Calculated properties

* CeRuAsH (P4/nmm, tetragonal): DFT-r2SCAN magnetization M 0.0 μB per atom